Computed values

r2SCAN+D3(BJ) predicts that C₇H₅NS₅ [P1̄, triclinic] (-1.5% strain along [100], no Poisson relaxation) has an electron band mass of 1.51 m0.

LDA gives Br4 C4 S3 [P1̄, triclinic] (at 3 GPa) an electron band mass of 1.28 m0.

r2SCAN predicts that scandium monosilicate (Sc₂SiO₅) [Pnma, orthorhombic] has an electron band mass of 1.76 m0.

r2SCAN+rVV10 gives orthorhombic mercury monoxide an electron band mass of 1.11 m0.

PBEsol gives Ba1 O6 Sn2 Ti1 [P4mm, tetragonal] (remark: doubtful) an electron band mass of 0.73 m0.

LDA gives Cl6 Pt1 Sr1 [R3̄m, rhombohedral] (remark: doubtful) an electron band mass of 0.39 m0.

LDA gives yttrium oxide iodide (YOI) [R3̄m, rhombohedral] (under biaxial strain of -2.4% in the (0001) plane) an electron band mass of 1.26 m0.

WC predicts that Hg1 S4 Sn1 Zn2 [I4̄2m, tetragonal] (under biaxial strain of -3% in the (001) plane) has an electron band mass of 0.36 m0.

r2SCAN gives SrHgGeSe4 [Ama2] an electron band mass of 0.47 m0.

r2SCAN predicts that As1 B1 Ba1 S4 [C2/m, monoclinic] has an electron band mass of 0.70 m0.

MGGAC predicts that Pb5 Se6 Sr1 [C2/m, monoclinic] has an electron band mass of 0.22 m0.

r2SCAN gives C₆H₇NTe₃ [P2₁/m, monoclinic] an electron band mass of 1.84 m0.

r2SCAN predicts that Al3B4N7 [R3m] has an electron band mass of 0.42 m0.

r2SCAN-L predicts that Au2 S4 W1 [I4̄2m, tetragonal] has an electron band mass of 0.48 m0.

PBEsol predicts that Cu1 Ga1 O6 Ti2 [R3, rhombohedral] ((101̄0) plane strained biaxially by -3.6%, remaining dimensions unchanged) (remark: doubtful) has an electron band mass of 2.09 m0.

PBEsol gives As1 Cs2 P1 Si1 [Ima2, orthorhombic] an electron band mass of 0.54 m0.

r2SCAN gives Hg1 Mg4 S5 [I4̄, tetragonal] (+3% strain applied along the [110] axis) an electron band mass of 0.31 m0.

HSE06+D3 predicts that C₃H₁₂GaN [R3m, rhombohedral] (at 2 GPa) (remark: doubtful) has an electron band mass of 1.91 m0.

vdW-DF-cx predicts that lead orthostannate (Pb₂SnO₄) [I4/mmm, tetragonal] (at 3 GPa) has an electron band mass of 0.31 m0.

r2SCAN predicts that Mg2 N4 Ti1 Zr1 [P2/m, monoclinic] (remark: doubtful) has an electron band mass of 0.43 m0.

BLYP+D3(BJ) predicts that Mg2SnSiAs4 [I-4] (-1% biaxial strain in the (100) plane) has an electron band mass of 0.11 m0.

BEEF-vdW gives KHCl2 [R-3m] an electron band mass of 0.54 m0.

PBEsol gives Cd3 Se1 Sn2 Te4 [Cm, monoclinic] (lattice fixed to that of Pb₃Sn₂SeTe₄) (remark: doubtful: the gap is so narrow that the bands may be inverted) an electron band mass of 0.27 m0.

HSE06+D3 predicts that C₄H₄N₈ [P2₁/c, monoclinic] (at 1.5 GPa) has an electron band mass of 1.54 m0.

PBEsol gives β-trilithium tantalate [C2/c, monoclinic] (+2% strain along [001], no Poisson relaxation) an electron band mass of 1.56 m0.

HSE06 gives C₁₀H₁₀FeN₄O₁₀ [P1̄, triclinic] (at 4.5 GPa) an electron band mass of 2.22 m0.

PBEsol+D3 predicts that S1 Se1 Sn1 [Ima2, orthorhombic] (remark: doubtful: it relaxed to a cell whose proportions differ from the given one's by over 8%) has an electron band mass of 0.50 m0.

PBEsol predicts that Ba1 O3 Pd1 [P6₃mc, hexagonal] has an electron band mass of 1.50 m0.

mBJ gives cubic spinel trigermanium tetranitride (under biaxial strain of -2.4% in the (110) plane) an electron band mass of 0.36 m0.

HSE06 gives Pb2 S4 Sn1 Zn1 [Pm, monoclinic] an electron band mass of 0.52 m0.

r2SCAN+D3(BJ) predicts that C₆H₁₂As₂O₈ [P1̄, triclinic] (remark: doubtful) has an electron band mass of 1.62 m0.

r2SCAN+D3(BJ) predicts that C₁₈H₁₆N₄O₂ [P1̄, triclinic] (at 2 GPa) (remark: doubtful) has an electron band mass of 5.73 m0.